{"compound": "ordered CdS₀.₇₅Te₀.₂₅", "space_group": "#8", "method": "r2SCAN meta-GGA", "ΔHf [eV per atom]": -0.73}
{"compound": "SnGe3S8", "space_group": "P1", "method": "r2SCAN meta-GGA", "ΔHf [eV per atom]": -0.33}
{"compound": "Hf₂PtAu", "space_group": "#65", "method": "DFT-LDA", "remark": "doubtful: it includes the strain energy of another functional's geometry", "ΔHf [eV per atom]": -0.70}
{"compound": "CaTlO₆Br", "space_group": "#149", "method": "MACE-MPA-0 (machine-learned potential)", "ΔHf [eV per atom]": -0.76}